First-principles data

Crystal, Symmetry, Case, Method, Remark, Result
CpH adsorbed on Si-terminated TaSi2(10-12), -, -, optB88-vdW//rev-vdW-DF2, the same calculation in rev-vdW-DF2 missed its lab check on binding energies, Gibbs free energy change on adsorption (harmonic) at 200 °C and 10 Pa 0.18 eV; Gibbs free energy change on adsorption (harmonic) at 300 °C and 10 Pa 0.47 eV; Gibbs free energy change on adsorption (harmonic) at 400 °C and 10 Pa 0.75 eV
a free-standing (110) film of 8 cation layers cut from monoclinic (P21/c) Hf0.5Zr0.5O2, -, "Hf and Zr in alternate planes, at -1.5% biaxial strain, bare", HSE06 on r2SCAN+rVV10 geometries, not checked against measurements, "surface energy per unit area (mean of both faces, relative to the equally strained crystal) 1.50 J/m²; energy above the unstrained bulk P21/c phase 454.7 meV per cation; relative energy of the identically strained bulk counterpart (unstrained monoclinic P21/c bulk taken as zero) 22.2 meV per cation; absolute vacuum-level difference between the two surfaces 0.03 eV"
gas-phase dissociative electron attachment e⁻ + ZnHMe → ZnMe + H⁻, -, -, r2SCAN-D4//ωB97X-D3(BJ), not checked against measurements, 0 K thermochemical threshold energy 2.62 eV
the reaction (EtCp)* + O* → cyclo[C(CHCH3)CHCHCHCH]* + OH* on Ru(10-11), -, -, rev-vdW-DF2, this method missed its lab check, ΔE‡ from the separately adsorbed reactants 1.20 eV
F-covered bixbyite In2O3(111) with 3.4 F atoms per nm², -, "ligand transfer F* + SiCl4 → Cl* + SiFCl3, which hands Cl to a top In atom (originally bonded to 3 O and 3 F), surface area of 1.78 nm² per cell", transition-state theory on RPBE//r2SCAN+rVV10, r2SCAN+rVV10 missed its lab check on barriers, "log10 of the rate of passing over the activation barrier in s⁻¹ per available site, gas reactant at 1 Torr, 150 °C -20.1; log10 of the rate of passing over the activation barrier in s⁻¹ per available site, gas reactant at 1 Torr, 250 °C -16.1; log10 of the rate of passing over the activation barrier in s⁻¹ per available site, gas reactant at 1 Torr, 350 °C -13.4"
Ga-Zn-O in the amorphous phase (Ga:Zn at. ratio 1:2), -, "O atom (bonded to 4 Zn; 3.92 Å from the defect) at an O vacancy (charge 0; the missing O was bonded to 2 Ga and 1 Zn; nearest metals Ga at 1.6 Å, Ga at 1.6 Å, Zn at 2.9 Å, Zn at 3.4 Å and Zn at 3.4 Å)", LAK on r2SCAN geometries, such values missed their lab check; a learned potential made the glass; includes a lasting rearrangement of the glass, ¹⁷O NMR quadrupolar coupling parameter C_Q 4.19 MHz
glassy InGaZnO4, -, "O vacancy (charge +1; the missing O was bonded to 2 In and 2 Ga; nearest metals In at 2.0 Å, Ga at 2.1 Å, Ga at 2.3 Å, In at 2.6 Å and Zn at 2.9 Å)", r²SCAN, not checked against measurements; a learned potential made the glass; it may ionize in a larger cell; this form is never the stable one in HSE06, "square root of the second central moment of the full EPR spectrum due to In, Ga and H hyperfine interactions 190.6 mT; second-moment width √M2 of the full In, Ga and H ESR hyperfine envelope omitting the nucleus with the largest share of M2 29.5 mT; normalized participation ratio of the spin density (~170-atom cell) 0.078"
Al(acac)(CH3)2* on Al/Ir-terminated IrAl(110), -, acac: acetylacetonate, r2SCAN+rVV10//rev-vdW-DF2, the same calculation in rev-vdW-DF2 missed its lab check; a bond is so stretched that an adsorbate may be little more than its pieces, "adsorbate binding energy (negative = attractive) -2.34 eV; energy of formation from Al(s), CH4(g), H2O(g) and H2(g) 3.03 eV"
the reaction SiClCH3* → CH3* + SiCl* on Si-terminated C49-TiSi2(021) (axes a < c < b), -, -, RPBE//rev-vdW-DF2, -, "intrinsic activation energy of the surface step, from the adsorbed reactant 1.26 eV"
"aluminum and germanium co-doped monoclinic HfO2 (P21/c) on 12.5% and 6.25% of cation sites respectively, with 3.12% of O sites vacant for charge compensation", -, "fully relaxed, single Hf26Al4Ge2O62 SQS", HSE06 on r2SCAN+rVV10 geometries, not checked against measurements; the polar phase is strongly distorted, relative energy with respect to the ferroelectric Pca2_1 phase -90.6 meV per formula unit
diamond cubic Si, Fd-3m, "Y on Si's site, charge 0, spin 1/2, about C1 symmetry", DD-PBE0 on HSE06 geometries, sensitive to the k-mesh, total spin-up minus spin-down population of the Si atoms 0.95 electrons; total spin-up minus spin-down population of the Y atoms 0.05 electrons
CH3CH(a) → CH3(a) + CH(a) at the Al-terminated Al3Ti(110) surface, -, -, harmonic transition-state theory on r2SCAN+rVV10//rev-vdW-DF2, the same calculation in rev-vdW-DF2 missed its lab check on barriers, "lg(k_fwd/s⁻¹) at 200 °C -1.0; lg(k_fwd/s⁻¹) at 300 °C 1.5; lg(k_fwd/s⁻¹) at 400 °C 3.2; log₁₀(k_−1/s⁻¹), reverse step, per site with θ = 1 for each reacting adsorbate, T = 300 °C 0.9"
α-quartz SiO2, "P3221, no. 154", "H at an interstitial site paired with a N-on-O substitution, charge +1, spin 1/2, about C1 symmetry, nucleus: N with 1 H at 1.03 Å and 2 Si at 1.80 to 1.81 Å, part of the defect and with the most spin", HSE06, -, ¹⁴N HFC principal value Aii (lowest in magnitude) -9.62 MHz; ¹⁴N A-tensor eigenvalue of intermediate magnitude -9.68 MHz; ¹⁴N HFC tensor principal value of greatest magnitude 117 MHz; core contribution to A_iso(¹⁴N) -42.1 MHz
amorphous In-Ga-Zn-O (In:Ga:Zn = 5:1:3), -, "O atom (neighbours In at 2.10 Å (which has 6 O), In at 2.11 Å (6 O), Zn at 2.20 Å (4 O), Zn at 2.22 Å (4 O); 2.58 Å from the defect) at interstitial H (charge -1; as H on metal; nearest metals Zn at 1.7 Å, Zn at 1.8 Å, Zn at 1.9 Å, In at 3.3 Å and In at 3.3 Å)", r²SCAN, "not checked against measurements; a learned potential made the glass; usually not the lowest form at this charge; without the cell's charged background, about 0.2 eV higher per unit of positive charge; with the core hole its sign may differ", initial-state O 1s core-level shift (CLS) from the mean O binding energy in the defect-free film -0.53 eV; initial-state O 1s core-level shift (CLS) from the same atom's binding energy in the pristine structure -0.80 eV
aqueous-phase [ZrCl3(OH)(H2O)2], -, "singlet state, octahedral geometry", B3LYP-D4/C-PCM with 12 explicit outer waters, -, average Zr–Cl bond length 2.495 Å; mean Zr–OH bond distance 1.928 Å; mean bond length ⟨Zr–Ow⟩ 2.245 Å; number of solute–outer water hydrogen bonds with the solute as donor 5; H-bond count with outer waters (solute as acceptor) 2
amorphous HfO2 with 6.7 OH per nm², -, "HfCl4 adsorbed on a full inhibitor layer of trimethoxy(phenyl)silane (bound by SiPh(OMe)3 + H* → SiC8H11O2* + CH4O; 2.5 per nm²), less one molecule per cell,, 1.19 nm² cell", transition-state theory on HSE06-D3(BJ)//r2SCAN+rVV10, not checked against measurements; one patch of a glass that a learned potential made; the reference layer relaxed to a lower form; with estimated vibrations, Arrhenius parameter Ea of molecular desorption at 250 °C 2.62 eV; log10 of the molecular desorption rate constant in s⁻¹ at 150 °C -12.9; log10 of the molecular desorption rate constant in s⁻¹ at 250 °C -7.0; log10 of the molecular desorption rate constant in s⁻¹ at 350 °C -2.9